Simulation summary

We ran DFT-PBEsol on NbPt2Cu in P4/mmm and found that its density of electronic states g(E) within roughly 0.2 eV on either side of the Fermi level is 1.221 states/eV per atom, its average band velocity magnitude at EF is 2.755 10⁵ m/s, its elastic constant C11 is 302.1 GPa, its elastic constant C12 is 232.3 GPa, its elastic constant C13 is 185.9 GPa and its elastic constant C33 is 376.7 GPa.
When SnBr2 in C2/m (-1.5% uniaxial strain along [100]) is calculated with DFT (LDA), the V/N is 29.1 A^3/atom.
We ran PET-MAD-S 1.6 (machine-learned potential) on BaSrBiBr in R-3m and found that its B0 is 25 GPa.
When Al2BGaN4 in I-4 (at p = 2 GPa) is calculated with r2SCAN+D3(BJ), the V/N is 9.2 A^3/atom.
We ran DFT-PBEsol on BaP2Ta2 in I4/mmm (lattice parameters set to BaV2P2 values) and found that its density of electronic states g(E) within roughly 0.2 eV on either side of the Fermi level is 0.357 states/eV per atom, its intraband plasma frequency ωp (isotropic average) is 4.598 eV, its ab-plane unscreened plasma frequency is 5.291 eV, its Drude plasma frequency for light polarized along c is 2.730 eV, its orientation-averaged ρλ product is 16.13 10⁻¹⁶ Ω m² and its (ρλ)_ab is 13.12 10⁻¹⁶ Ω m².
When BaLi3 in Pmmm is calculated with LDA+SOC, the density of electronic states g(E) within roughly 0.2 eV on either side of the Fermi level is 0.738 states/eV per atom and the average band velocity magnitude at EF is 3.787 10⁵ m/s.
When AsBe2Cs2P in P-6m2 is calculated with DFT-PBEsol, the V/N is 24.6 A^3/atom.
When BaCa2LaIr in P4/mmm is calculated with DFT-r2SCAN, the (ρλ)_c is 24.78 10⁻¹⁶ Ω m².
When B4InScZr2 in Cmmm is calculated with DFT-HSE06, the V/N is 14.7 A^3/atom.
We ran DFT-PBEsol on CNTi2W2 in I-4m2 and found that its lowest optical phonon frequency at Γ (imaginary shown as negative) is 118.7 cm-1.
When Sc4C3 in I-43d is calculated with DFT-HSE06, the calculated band gap Eg is 1.02 eV.
As measured, unstrained SZn (sphalerite, F-43m) has a band gap of 3.6 eV. When cubic SZn (strained +6.75% in shear between [110] and [001]) is calculated with DFT-HSE06, the calculated Eg^dir is 3.052 eV, the E_strain is 13.66 meV/atom and the shear component of the stress tensor is 3.245 GPa.